First-principles data

PBEsol predicts that MnCoRhSi [P4/nmm, no. 129] has a phonon-limited resistivity at 300 K along the best direction of 15.56 μΩ cm, a mean spin polarisation of a current that phonons alone scatter of 100 %, a size of the mean spin polarisation of a current that phonons alone scatter of 100 % and a largest spin polarisation along any direction of a current that phonons alone scatter of 100 %. r2SCAN gives LuCo2Si2 [P4/nmm, no. 129] a phonon-limited resistivity at 300 K along the best direction of 40.75 μΩ cm. PBEsol predicts that Fe2Co3Al [P-3m1, no. 164] has a phonon-limited resistivity at 300 K along the best direction of 4.57 μΩ cm, a mean spin polarisation of a current that phonons alone scatter of 91 %, a size of the mean spin polarisation of a current that phonons alone scatter of 91 % and a largest spin polarisation along any direction of a current that phonons alone scatter of 92 %. r2SCAN predicts that RbAu5 [P6/mmm, no. 191] has a phonon-limited resistivity at 300 K along the best direction of 8.59 μΩ cm, a ratio of the highest to the lowest resistivity by direction of 2.28, a phonon-limited resistivity at 77 K by Ziman's formula in r2SCAN of 3.16 μΩ cm, a rise of the phonon-limited resistivity with temperature at 300 K in r2SCAN of 0.339 % per K, a Drude lifetime of the electrons at 300 K in r2SCAN of 13.0 fs and a plasma energy in r2SCAN of 5.23 eV. PBEsol predicts that YAlSi [Cmcm, no. 63] has a phonon-limited resistivity at 300 K along the best direction of 12.42 μΩ cm, a ratio of the highest to the lowest resistivity by direction of 2.43, a phonon-limited resistivity at 77 K by Ziman's formula of 1.81 μΩ cm, a rise of the phonon-limited resistivity with temperature at 300 K of 0.391 % per K, a Drude lifetime of the electrons at 300 K of 16.5 fs and a plasma energy in PBEsol of 4.19 eV. r2SCAN gives Sc4MgB4ON2 [P-3m1] (spin-orbit: if heavy) a phonon-limited resistivity at 300 K along the best direction of 16.99 μΩ cm, a ratio of the highest to the lowest resistivity by direction of 407.85, a phonon-limited resistivity at 77 K by Ziman's formula in r2SCAN, with any correction for spin-orbit coupling of 0.84 μΩ cm, a rise of the phonon-limited resistivity with temperature at 300 K in r2SCAN, with any correction for spin-orbit coupling of 0.518 % per K, a Drude lifetime of the electrons at 300 K in r2SCAN, with any correction for spin-orbit coupling of 18.9 fs and a plasma energy in r2SCAN, with any correction for spin-orbit coupling of 3.19 eV. r2SCAN gives LiZn3 [P6_3/mmc, no. 194] a phonon-limited resistivity at 300 K along the best direction of 6.66 μΩ cm, a ratio of the highest to the lowest resistivity by direction of 1.02, a phonon-limited resistivity at 77 K by Ziman's formula in r2SCAN of 1.09 μΩ cm, a rise of the phonon-limited resistivity with temperature at 300 K in r2SCAN of 0.367 % per K, a Drude lifetime of the electrons at 300 K in r2SCAN of 12.3 fs and a plasma energy in r2SCAN of 7.71 eV. r2SCAN predicts that Y2ScCu15 [P6/mmm, no. 191] (spin-orbit: if heavy) has a phonon-limited resistivity at 300 K along the best direction of 6.82 μΩ cm, a ratio of the highest to the lowest resistivity by direction of 2.49, a phonon-limited resistivity at 77 K by Ziman's formula in r2SCAN, with any correction for spin-orbit coupling of 2.01 μΩ cm, a rise of the phonon-limited resistivity with temperature at 300 K in r2SCAN, with any correction for spin-orbit coupling of 0.355 % per K, a Drude lifetime of the electrons at 300 K in r2SCAN, with any correction for spin-orbit coupling of 13.6 fs and a plasma energy in r2SCAN, with any correction for spin-orbit coupling of 5.64 eV.